transition-state theory on optB88-vdW//r2SCAN+rVV10 predicts that MoOCl4 adsorbed on a full inhibitor layer of butylphosphonic acid (bound by BuPO3H2 + OH* → PC4H10O3* + H2O; 5.4 per nm²) on amorphous Al2O3 surface with an OH density of 7.2 nm⁻² (surface cell area 1.11 nm²) (remark: not checked against measurements; one patch of a glass that a learned potential made; the reference layer relaxed to a lower form; the slab has a lower form; with estimated vibrations) has a log10 of the molecular desorption rate constant in s⁻¹ at 250 °C of 11.4 and a log10 of the molecular desorption rate constant in s⁻¹ at 400 °C of 12.6. transition-state theory on optB88-vdW//r2SCAN+rVV10 predicts that bis(cyclopentadienyl)dimethylhafnium adsorbed on a full inhibitor layer of butylphosphonic acid (bound by BuPO3H2 → PC4H10O3* + ½ H2; 5.4 per nm²), less one molecule per cell, on bare W(110) slab (surface cell area 1.48 nm²) (remark: not checked against measurements; its electronic state is in doubt; the reference layer relaxed to a lower form; with estimated vibrations) has a log10 of the molecular desorption rate constant in s⁻¹ at 150 °C of 11.1 and a log10 of the molecular desorption rate constant in s⁻¹ at 250 °C of 12.4. transition-state theory on optB88-vdW//r2SCAN+rVV10 gives HfCl4 adsorbed on a full inhibitor layer of 1-octanethiol (bound by OctSH → C8H17S* + ½ H2; 6.1 per nm²) on bare Cu(111) slab (surface cell area 1.48 nm²) (remark: not checked against measurements; with estimated vibrations) a log10 of the molecular desorption rate constant in s⁻¹ at 150 °C of 12.4. transition-state theory on optB88-vdW//r2SCAN+rVV10 predicts that WF6 adsorbed on a full inhibitor layer of acetic acid (bound by AcOH + OH* → C2H3O2* + H2O; 3.4 per nm²), less one molecule per cell, on amorphous SiO2 surface with an OH density of 4.1 nm⁻² (surface cell area 1.45 nm²) (remark: not checked against measurements; one patch of a glass that a learned potential made; the slab has a lower form; with estimated vibrations) has a log10 of the molecular desorption rate constant in s⁻¹ at 250 °C of 11.8, a log10 of the molecular desorption rate constant in s⁻¹ at 400 °C of 12.6 and a log10 of the molecular desorption rate constant in s⁻¹ at 550 °C of 13.1. transition-state theory on r2SCAN+rVV10 predicts that tetrakis(dimethylamido)hafnium adsorbed on a full inhibitor layer of 3-hexyne (bound by hexyne → C6H9* + ½ H2; 3.2 per nm²), less one molecule per cell, on bare Ru(0001) slab (surface cell area 1.57 nm²) (remark: not checked against measurements; a better pose may have been missed; with estimated vibrations) has a log10 of the molecular desorption rate constant in s⁻¹ at 150 °C of 12.1. transition-state theory on optB88-vdW//r2SCAN+rVV10 gives H2 adsorbed on amorphous Si3N4 with 4.3 NH2 and 4.3 NH per nm², carrying the product of Ru(tmm)(CO)3 → Ru(tmm)(CO)2* + CO (surface cell area 1.16 nm²) (remark: not checked against measurements; one patch of a glass that a learned potential made; the slab has a lower form) a log10 of the molecular desorption rate constant in s⁻¹ at 150 °C of 12.7, a log10 of the molecular desorption rate constant in s⁻¹ at 250 °C of 12.8, a log10 of the molecular desorption rate constant in s⁻¹ at 350 °C of 12.8 and a log10 of the molecular desorption rate constant in s⁻¹ at 450 °C of 12.9. transition-state theory on r2SCAN+rVV10 predicts that tetrakis(dimethylamido)hafnium adsorbed on a full inhibitor layer of trimethoxy(propyl)silane (bound by Si(nPr)(OMe)3 + H* → SiC5H13O2* + CH4O; 2.5 per nm²) on amorphous HfO2 surface with an OH density of 6.7 nm⁻² (surface cell area 1.19 nm²) (remark: not checked against measurements; one patch of a glass that a learned potential made; with estimated vibrations) has a log10 of the molecular desorption rate constant in s⁻¹ at 150 °C of 12.2. transition-state theory on optB88-vdW//r2SCAN+rVV10 gives tetrakis(dimethylamido)hafnium adsorbed on a full inhibitor layer of ethanol (bound by EtOH + OH* → C2H5O* + H2O; 5.6 per nm²), less one molecule per cell, on Cu2O(100) slab with 5.6 bridge-bonded OH per nm² (native Cu oxide model) (surface cell area 1.43 nm²) (remark: not checked against measurements; with estimated vibrations) a log10 of the molecular desorption rate constant in s⁻¹ at 150 °C of 10.2, a log10 of the molecular desorption rate constant in s⁻¹ at 250 °C of 11.9 and a log10 of the molecular desorption rate constant in s⁻¹ at 350 °C of 13.0.